First-principles data

Task: estimate the HSE06 hybrid DFT result for B2 Ca1 O6 Si1 (R-3).
Answer: theoretical energy gap 7.86 eV

Q: What does r2SCAN+U give for Cl6 Li1 Np1 Pb1 (P-31c)?
A: The theoretical energy gap is 2.74 eV.

Task: estimate the HSE06 hybrid DFT result for Hf1 Li2 N2 (P-3m1).
Answer: theoretical energy gap 2.93 eV

As measured, P3N5 (amorphous) has an optical gap of 5.1 eV (film, approximate value).
Task: estimate the GW (G₀W₀@r2SCAN) result for α-triphosphorus pentanitride (C2/c).
Answer: theoretical energy gap 5.98 eV

Task: estimate the HSE06 hybrid DFT result for O9 V4 (C2/m).
Answer: theoretical energy gap 2.35 eV

Q: What does r2SCAN+rVV10 give for Np1 Rb3 Sn2 Te6 (C2/m)?
A: The theoretical energy gap is 0.00 eV.

Task: estimate the r2SCAN+rVV10 result for C14 Cl4 F6 N4 (P-1).
Answer: theoretical energy gap 2.10 eV

Q: What does HSE06 hybrid DFT give for K2HfSe3 (Cmcm)?
A: The theoretical energy gap is 2.16 eV.

Task: estimate the HSE06 hybrid DFT result for O5 Pu1 Rb4 (I4).
Answer: theoretical energy gap 3.07 eV

Task: estimate the HSE06 hybrid DFT result for PtBr3 (R-3).
Answer: theoretical energy gap 1.76 eV

Task: estimate the HSE06 hybrid DFT result for Cu2 Ge1 S2 Te2 Zn1 (Fmm2).
Answer: theoretical energy gap 0.44 eV

Task: estimate the GW (G₀W₀@r2SCAN) result for half-Heusler LiCdAs (F-43m).
Answer: theoretical energy gap 0.68 eV

Q: What does HSE06 hybrid DFT give for Co1 F2 O2 (P2/c)?
A: The theoretical energy gap is 4.39 eV.

Q: What does r2SCAN meta-GGA give for Ir1 Ti2 Zn1 (P4/mmm)?
A: The theoretical energy gap is 0.00 eV.

Task: estimate the HSE06 hybrid DFT result for F2 Hg2 O2 Se1 (P2/c).
Answer: theoretical energy gap 4.33 eV

Task: estimate the HSE06 hybrid DFT result for Fe1 Nb2 Si2 (Immm).
Answer: theoretical energy gap 0.00 eV